Task: estimate the DFT-r2SCAN result for an O atom (bonded to 1 In and 2 Ga; 2.91 Å from the defect) at interstitial H (charge -1; as H on metal; nearest metals Zn at 1.6 Å, Zn at 1.8 Å, Ga at 2.8 Å, Ga at 3.0 Å and In at 3.1 Å) in amorphous InGaZnO4 generated with a cooling rate of 3 K/ps (remark: such values missed their lab check; a learned potential made the glass; usually not the lowest form at this charge).
Answer: ¹⁷O quadrupolar coupling constant C_Q 3.96 MHz and electric field gradient asymmetry parameter 0.26

Q: What does rev-vdW-DF2//r2SCAN+rVV10 give for the reaction O-H* + Hf(NMe2)4 → O-Hf(NMe2)3* + HNMe2 (with further changes of bonds; Hf(NMe2)4 = tetrakis(dimethylamido)hafnium) on TiN(111) covered by a complete O layer continuing the N sublattice, with H on one third of the O atoms (surface cell area 0.93 nm²) (remark: not checked against measurements; other bonds change too)?
A: The energy of the separated products relative to the separated reactants is -2.91 eV.

Q: What does DFT-r2SCAN give for a Zn atom (with a share of the trapped electrons; neighbours O at 2.02, 2.10 and 2.18 Å; nearest metal Zn at 2.57 Å; 1.58 Å from the defect) at an O vacancy (charge 0; the missing O was bonded to 2 In and 2 Zn; nearest metals Zn at 1.6 Å, Zn at 1.9 Å, In at 2.1 Å, In at 2.5 Å and Ga at 3.4 Å) in amorphous multicomponent oxide with In, Ga and Zn cations in a mole ratio of 2:1:1 (remark: such values missed their lab check; a learned potential made the glass)?
A: The electric quadrupole interaction constant C_Q(⁶⁷Zn) is -14.6 MHz and the electric field gradient asymmetry parameter is 0.28.

Task: estimate the ωB97X-D3(BJ) result for gaseous TaCl2 (name: tantalum dichloride) (remark: a ground state's spin is unsure).
Answer: distance from central Ta to ligand Cl 2.297 angstrom and bond angle ∠(Cl–Ta–Cl) 180 °

Task: estimate the HSE06 on r2SCAN geometries result for HfO2 (P21/c) (baddeleyite type, a < b < c, β = 100°, shear plane (110), shear direction [00-1], all other σ_ij = 0) (remark: the same calculation in r2SCAN missed its lab check).
Answer: theoretical strength in shear τ_th (estimated at the strain of the r²SCAN stress peak) 7.85 GPa

Q: What does rev-vdW-DF2 give for a single Rh adatom on bare RuAl(110)?
A: The minimum adatom–Al distance at the TS of the lowest-barrier hop is 2.30 angstrom, the adatom z coordinate at the saddle point of the easiest hop, with the clean surface's topmost atom at z = 0 is 1.77 angstrom, the net Bader charge at the saddle point of the lowest-energy hopping path is -0.72 e and the absolute Hirshfeld spin moment of the adatom at the saddle point of the easiest hop is 0.00 Bohr magnetons.

Q: What does r2SCAN on HSE06 geometries give for an oxygen interstitial defect neighboring a hydrogen interstitial defect in zinc-blende SiGe (an ordered alloy, charge 0, spin 1/2, about Cs symmetry, nucleus: Si with 4 Ge at 2.40 Å, 6.0 Å from the atom with the most spin, mean of 2 alike) (remark: this charge is never the stable one)?
A: The spin-up minus spin-down electron count in the atom's Voronoi cell is 0.018 electrons.

Task: estimate the r2SCAN-D4//ωB97X-D3(BJ) result for gas-phase negative ion formation via e⁻ + VOF2 → VOF⁻ + F (remark: not checked against measurements).
Answer: reaction threshold energy from thermochemistry at 0 K 4.27 eV

Task: estimate the ωB97M-V without VV10//ωB97X-D3(BJ) result for gaseous IrOF (name: fluorooxoiridium) (remark: not checked against measurements).
Answer: isotropic static electronic polarizability 5.86 Å³

Task: estimate the LAK + Landauer transport result for interstitial C at the asymmetric 52.2° grain boundary (3 -4 0)/(2 -11 10) (Σ75) in CsCl-type NiAl (site ranked 35 of 108 from the most stable by a learned potential, 0.81 solute atoms per nm²) (remark: the same calculation in r2SCAN missed its lab check on pure metals' clean boundaries; may depend on the cell's size; may not be converged).
Answer: solute contribution to the specific grain boundary resistance 0.092 fΩ m², area-specific resistance 0.870 fΩ m², mean probability of electron backscattering into the (3 -4 0) grain for incidence from that grain 47.0 %, mean probability of electron backscattering into the (2 -11 10) grain for incidence from that grain 47.6 % and specific Landauer conductance (per unit area) 0.5430 ×10¹⁵ S/m²

Task: estimate the transition-state theory on rev-vdW-DF2//r2SCAN+rVV10 result for MoO2Cl2 adsorbed on a full inhibitor layer of HCOOH (bound by HCOOH + OH* → CHO2* + H2O; 4.5 per nm²) on amorphous Al2O3 with 7.2 OH per nm² (1.11 nm² cell, gas at 10 Pa) (remark: not checked against measurements; one patch of a glass that a learned potential made; the slab has a lower form; with estimated vibrations).
Answer: log10 of the equilibrium site occupancy (fraction of sites) by the intact molecule at 400 °C, neglecting reactions -7.7

Task: estimate the harmonic transition-state theory on rev-vdW-DF2 result for the reaction acac* → CH3C(CH)O* + CH3CO* on Cu(111) (acac: acetylacetonate) (remark: this method missed its lab check on barriers).
Answer: log10 of the forward rate constant in s⁻¹ at 200 °C -0.9, log10 of the forward rate constant in s⁻¹ at 300 °C 1.4, log10 of the forward rate constant in s⁻¹ at 400 °C 3.0 and log10 k_b (s⁻¹ per site, unit coverages) at 300 °C 9.6